Calculated properties

a-InGaZnO (In:Ga:Zn = 5:1:6), Zn atom (bonded to 5 O; 3.98 Å from the defect) at an O vacancy (charge 0; the missing O was bonded to 1 In, 1 Ga and 2 Zn; nearest metals Ga at 1.5 Å, In at 2.0 Å, Zn at 2.1 Å, Zn at 2.8 Å and Zn at 2.9 Å)
functional: DFT (r2SCAN)
remark: such values missed their lab check; a learned potential made the glass
C_Q(⁶⁷Zn): 17.0 MHz
quadrupolar asymmetry: 0.35

amorphous InGaZnO₄ with a low mass density of 4.75 g cm⁻³, Zn atom (bonded to 4 O; 3.58 Å from the defect) (the lower in coupling of 2 such) at interstitial H (charge -1; as H on metal; nearest metals Ga at 1.7 Å, In at 2.0 Å, In at 2.4 Å, In at 3.2 Å and Ga at 3.4 Å)
functional: HSE06 on r2SCAN geometries
remark: such values missed their lab check; a learned potential made the glass; usually not the lowest form at this charge
C_Q(⁶⁷Zn): 17.7 MHz

a-InGaZnO (In:Ga:Zn = 2:1:2), Zn atom (bonded to 4 O; to 5 O without the defect; 2.67 Å from the defect) at an O vacancy (charge +2; the missing O was bonded to 2 In and 1 Zn; nearest metals In at 2.1 Å, In at 2.4 Å, Zn at 2.7 Å, Ga at 3.1 Å and Zn at 3.4 Å)
functional: HSE06 on r2SCAN geometries
remark: such values missed their lab check; a learned potential made the glass
C_Q(⁶⁷Zn): 13.2 MHz

a-InGaZnO (In:Ga:Zn = 2:1:1), Zn atom (with a share of the trapped electrons; neighbours O at 1.88, 2.04 and 2.25 Å; nearest metal In at 2.86 Å; 1.59 Å from the defect) at an O vacancy (charge 0; the missing O was bonded to 2 In and 2 Zn; nearest metals Zn at 1.6 Å, In at 1.9 Å, In at 2.2 Å, Zn at 2.4 Å and In at 3.5 Å)
functional: HSE06 on r2SCAN geometries
remark: such values missed their lab check; a learned potential made the glass; the sign means little, as η is near 1
C_Q(⁶⁷Zn): 24.8 MHz
quadrupolar asymmetry: 0.96